{"formula": "Al6ZnAu2", "sg": "Immm, orthorhombic", "xc": "r2SCAN meta-GGA", "number of electrons in occupied 5d states per Au atom": 9.5, "DOS-weighted average of E − EF over occupied Au 5d states [eV]": -6.45, "number of electrons in occupied 3d states per Zn atom": 9.9, "DOS-weighted average of E − EF over occupied Zn 3d states [eV]": -8.16, "number of electrons in occupied 3p states per Al atom": 2.3, "DOS-weighted average of E − EF over occupied Al 3p states [eV]": -3.83}
{"formula": "Al5NbTi2", "sg": "I4/mmm, tetragonal", "xc": "r2SCAN meta-GGA", "number of electrons in occupied 3d states per Ti atom": 3.0, "DOS-weighted average of E − EF over occupied Ti 3d states [eV]": -1.46, "number of electrons in occupied 4d states per Nb atom": 4.7, "DOS-weighted average of E − EF over occupied Nb 4d states [eV]": -2.61, "number of electrons in occupied 3p states per Al atom": 2.2, "DOS-weighted average of E − EF over occupied Al 3p states [eV]": -3.72}
{"formula": "VNb3S8", "sg": "R-3m, rhombohedral", "xc": "r2SCAN+rVV10", "number of electrons in occupied 4d states per Nb atom": 3.9, "number of electrons in occupied 3d states per V atom": 3.7, "DOS-weighted average of E − EF over occupied V 3d states [eV]": -2.22, "number of electrons in occupied 3p states per S atom": 4.4, "DOS-weighted average of E − EF over occupied S 3p states [eV]": -3.46}
{"formula": "In3Au2AgY3", "sg": "P-62m, hexagonal", "xc": "r2SCAN meta-GGA", "number of electrons in occupied 4d states per Y atom": 2.1, "DOS-weighted average of E − EF over occupied Y 4d states [eV]": -2.47, "number of electrons in occupied 4d states per Ag atom": 9.7, "DOS-weighted average of E − EF over occupied Ag 4d states [eV]": -5.67, "number of electrons in occupied 5d states per Au atom": 9.5, "DOS-weighted average of E − EF over occupied Au 5d states [eV]": -5.21}
{"formula": "ordered Mg0.5Hg0.5Se", "sg": "Cm, monoclinic", "xc": "r2SCAN+rVV10", "number of electrons in occupied 5d states per Hg atom": 10, "occupied Hg 5d band centre relative to the VBM [eV]": -6.20, "number of electrons in occupied 4p states per Se atom": 5.2, "occupied Se 4p band centre relative to the VBM [eV]": -2.02}
{"formula": "La2Co2AlC", "sg": "Immm", "xc": "r2SCAN meta-GGA", "number of electrons in occupied 5d states per La atom": 2.1, "DOS-weighted average of E − EF over occupied La 5d states [eV]": -2.35, "number of electrons in occupied 4f states per La atom": 0.2, "DOS-weighted average of E − EF over occupied La 4f states [eV]": -1.82, "number of electrons in occupied 3d states per Co atom": 7.8, "DOS-weighted average of E − EF over occupied Co 3d states [eV]": -2.08}
{"formula": "WCdSbO6", "sg": "P4_2nm, tetragonal", "xc": "r2SCAN+U", "number of electrons in occupied 4d states per Cd atom": 9.9, "occupied Cd 4d band centre relative to the VBM [eV]": -7.01, "number of electrons in occupied 5d states per W atom": 3.2, "occupied W 5d band centre relative to the VBM [eV]": -4.53, "number of electrons in occupied 5s states per Sb atom": 0.7, "occupied Sb 5s band centre relative to the VBM [eV]": -9.33}
{"formula": "Rh7Lu4Ge6", "sg": "Im-3m, cubic", "xc": "r2SCAN meta-GGA", "number of electrons in occupied 4s states per Ge atom": 1.3, "DOS-weighted average of E − EF over occupied Ge 4s states [eV]": -9.21, "number of electrons in occupied 4p states per Ge atom": 2.8, "DOS-weighted average of E − EF over occupied Ge 4p states [eV]": -3.39}
{"formula": "Pt4Sc5Ge6", "sg": "Immm, orthorhombic", "xc": "r2SCAN meta-GGA", "number of electrons in occupied 3d states per Sc atom": 1.9, "DOS-weighted average of E − EF over occupied Sc 3d states [eV]": -2.32, "number of electrons in occupied 5d states per Pt atom": 9.0, "DOS-weighted average of E − EF over occupied Pt 5d states [eV]": -4.03, "number of electrons in occupied 4s states per Ge atom": 1.4, "DOS-weighted average of E − EF over occupied Ge 4s states [eV]": -9.65}
{"formula": "GaCu4Y2Si3", "sg": "P-4m2, tetragonal", "xc": "r2SCAN meta-GGA", "number of electrons in occupied 4p states per Ga atom": 2.5, "DOS-weighted average of E − EF over occupied Ga 4p states [eV]": -3.86, "number of electrons in occupied 3p states per Si atom": 3.3, "DOS-weighted average of E − EF over occupied Si 3p states [eV]": -3.43}
{"formula": "NH6CuSe2O6Cl", "sg": "Pnma, orthorhombic", "xc": "r2SCAN+U", "number of electrons in occupied 2p states per N atom": 4.2, "occupied N 2p band centre relative to the VBM [eV]": -7.33, "number of electrons in occupied 1s states per H atom": 0.4, "occupied H 1s band centre relative to the VBM [eV]": -7.29, "number of electrons in occupied 3d states per Cu atom": 9.2, "occupied Cu 3d band centre relative to the VBM [eV]": -3.27}
{"formula": "SnCa5Br12", "sg": "C2/m, monoclinic", "xc": "r2SCAN+rVV10", "number of electrons in occupied 5s states per Sn atom": 2.0, "occupied Sn 5s band centre relative to the VBM [eV]": -4.77, "number of electrons in occupied 5p states per Sn atom": 1.5, "number of electrons in occupied 4p states per Br atom": 5.7, "occupied Br 4p band centre relative to the VBM [eV]": -2.20}